Calculated properties

Task: estimate the rev-vdW-DF2 result for the surface step NH2* + O* → NH* + OH* on the Hf/N-terminated (100) face of HfN.
Answer: N-H distance in the transition state (breaking bond) 1.38 Å, H-O distance in the transition state (forming bond) 1.20 Å, magnitude of the transition state's imaginary frequency (rigid slab) 1117 cm-1, net Bader charge on the adsorbate in the transition state -1.67 e and zero-point correction to the forward barrier -0.17 eV

Task: estimate the rev-vdW-DF2 result for the reaction NH* → H* + N* on Al/Cu-terminated η2-CuAl(001) (axes b < c < a).
Answer: N-H distance in the transition state (breaking bond) 1.69 Å, magnitude of the transition state's imaginary frequency (rigid slab) 1101 cm-1, net Bader charge on the adsorbate in the transition state -2.05 e and zero-point correction to the forward barrier -0.17 eV